First-principles data

At the r²SCAN level, the (001) surface of TaCa3N3 (Cmcm, #63) (12.7-Å-thick slab) shows a calculated min. direct gap of 0.515 eV.
At the HISS level, CaCsSbBr6 (P312, #149) shows a calculated min. direct gap of 4.160 eV.